DFT results

[r2SCAN+rVV10] I41/a CaZnF4(101) on P63/mmc WS2(0001): ideal work of separation = 0.32 J m⁻², shortest nearest-neighbour distance across the interface = 2.75 Å, interface dipole Δ = 0.31 eV
[HSE06 hybrid DFT] Ga- or In-site Mg at the In0.25Ga0.75N-on-GaN(0001) interface, sheet concentration of 2.85×10¹⁴ atoms/cm²: energy at the Ga site in bulk GaN relative to the main interface site = 0.08 eV, relative energy when substituting for Ga in the first GaN atomic layer (main interface site = 0) = -0.01 eV, energy at the In site in the second atomic layer of In0.25Ga0.75N relative to the main interface site = 0.00 eV, energy at the In site in bulk In0.25Ga0.75N relative to the main interface site = 0.01 eV
[r2SCAN+rVV10 with HSE06 band edges] cubic ZrO2(111) deposited on cubic Mg2Sn(111): hole barrier from ZrO2 into Mg2Sn = -4.77 eV, electron barrier from Mg2Sn into ZrO2 = 0.18 eV
[r2SCAN+rVV10] hexagonal Zr(10-11) deposited on CaFe2O4-type SrIn2O4(100) (remark: this method failed a lab check: work of separation): ideal work of separation = 4.56 J m⁻²
[r2SCAN+rVV10 with HSE06 band edges] hexagonal C(0001)/trigonal SrZn2P2(0001) (remark: this method failed a lab check: a barrier's change between two metals on one substrate): electron barrier height = 0.88 eV, hole barrier height = 0.57 eV
[r2SCAN+rVV10 with HSE06 band edges] α-Pt2Si(101)/tetragonal PtS(100) (remark: this method failed a lab check: a barrier's change between two metals on one substrate): electron barrier height = 0.97 eV, hole barrier height = 0.60 eV
[dielectric-dependent PBE0] amorphous Sn0.7La0.3O1.85 on 4H-SiC (remark: a learned potential made the glass): calculated insulator band gap = 3.846 eV
[r2SCAN+rVV10] monoclinic Ta2O5(111) deposited on monoclinic ScNbO4(010): ideal work of separation = 1.23 J m⁻², shortest nearest-neighbour distance across the interface = 2.05 Å, interface dipole Δ = 0.56 eV
[HSE06 hybrid DFT] F-43m ZnS(100) on I-42d ZnGeP2(100), fit 2 (remark: not checked against measurements): hole barrier from ZnS into ZnGeP2 = -0.78 eV, electron barrier from ZnGeP2 into ZnS = 0.76 eV
[r2SCAN meta-GGA] Nb3Sb/AlGaN2(10-10) Schottky contact: interfacial energy σ = 1.64 J m⁻²
[r2SCAN+rVV10] cubic AlAs(110) deposited on cubic La2O3(110): ideal work of separation = 1.88 J m⁻², shortest nearest-neighbour distance across the interface = 1.77 Å, interface dipole Δ = 3.38 eV
[a dielectric-dependent hybrid with spin–orbit coupling] PbTiO3/YScO3 interface, coherently strained to (001)-oriented YScO3: hole barrier from PbTiO3 into YScO3 = 1.096 eV, calculated E_g(PbTiO3) = 2.460 eV, calculated E_g(YScO3) = 6.718 eV